## a-InGaZnO4, O atom (bonded to 2 In and 1 Ga; 3.43 Å from the defect) at interstitial H (charge -1; as a hydroxyl; nearest metals Ga at 2.4 Å, Zn at 2.6 Å, In at 2.8 Å, Ga at 3.1 Å and Zn at 3.3 Å)
LAK on r²SCAN geometries results
remark: such values missed their lab check; a learned potential made the glass; metals trap two of the electrons, and in HSE06 such forms are almost never as stable as charge +1; includes a lasting rearrangement of the glass
electric quadrupole coupling constant C_Q of the O-17 nucleus: 4.11 MHz

## amorphous oxide with a metal composition of In:Ga:Zn = 10:1:1, O atom (bonded to 4 In; 3.05 Å from the defect) at an O vacancy holding one H (charge +1; as H on metal; the missing O was bonded to 3 In; nearest metals In at 2.0 Å, In at 2.3 Å, In at 2.4 Å, In at 3.1 Å and In at 3.6 Å)
r²SCAN results
remark: such values missed their lab check; a learned potential made the glass
electric quadrupole coupling constant C_Q of the O-17 nucleus: 1.58 MHz
ηQ: 0.55

## amorphous oxide with a metal composition of In:Ga:Zn = 1:1:2, O atom (bonded to 2 Ga and 2 Zn at 1.84 to 2.44 Å), pristine, quenched model 5
LAK on r²SCAN geometries results
remark: such values missed their lab check; a learned potential made the glass
electric quadrupole coupling constant C_Q of the O-17 nucleus: 2.81 MHz

## amorphous oxide with a metal composition of In:Ga:Zn = 3:1:1, O atom (bonded to 3 In and 1 Zn at 2.10 to 2.24 Å), pristine, quenched model 3
LAK on r²SCAN geometries results
remark: such values missed their lab check; a learned potential made the glass
electric quadrupole coupling constant C_Q of the O-17 nucleus: 2.69 MHz

## amorphous oxide with a metal composition of In:Ga:Zn = 2:1:1, O atom (bonded to 3 In and 1 Zn; 3.23 Å from the defect) at an O vacancy holding one H (charge +1; as H on metal; the missing O was bonded to 1 In and 2 Ga; nearest metals In at 1.9 Å, Ga at 2.4 Å, Ga at 2.7 Å, Zn at 3.2 Å and Zn at 3.3 Å)
r²SCAN results
remark: such values missed their lab check; a learned potential made the glass
electric quadrupole coupling constant C_Q of the O-17 nucleus: 1.42 MHz
ηQ: 0.80

## amorphous In-Ga mixed oxide with a molar In-to-Ga ratio of 1:1, O atom (bonded to 3 In at 2.03 to 2.07 Å), pristine, quenched model 2
r²SCAN results
remark: such values missed their lab check; a learned potential made the glass
electric quadrupole coupling constant C_Q of the O-17 nucleus: 5.29 MHz
ηQ: 0.12

## amorphous oxide with a metal composition of In:Ga:Zn = 1:3:2, O atom (bonded to 1 Ga and 2 Zn at 1.80 to 2.00 Å), pristine, quenched model 4
r²SCAN results
remark: such values missed their lab check; a learned potential made the glass
electric quadrupole coupling constant C_Q of the O-17 nucleus: 5.22 MHz
ηQ: 0.79

## amorphous In-Ga-Zn oxide (In:Ga:Zn = 1:2:1), O atom (bonded to 3 Ga; 3.50 Å from the defect) at interstitial H (charge +1; as a hydroxyl; nearest metals Zn at 2.4 Å, Ga at 2.4 Å, In at 2.4 Å, Ga at 2.8 Å and In at 2.8 Å)
LAK on r²SCAN geometries results
remark: such values missed their lab check; a learned potential made the glass
electric quadrupole coupling constant C_Q of the O-17 nucleus: 5.33 MHz